Simulation summary

low-density amorphous InGaZnO4 (5.53 g/cm³), In atom (bonded to 6 O; to 5 O without the defect; 2.63 Å from the defect) at interstitial H (charge +1; as a hydroxyl; nearest metals In at 2.6 Å, Zn at 2.7 Å, In at 2.8 Å, Ga at 3.0 Å and In at 3.1 Å) | HSE06 on r²SCAN geometries (remark: such values missed their lab check, which had only other elements; a learned potential made the glass) | ¹¹⁵In nuclear quadrupole coupling constant (C_Q) -294 MHz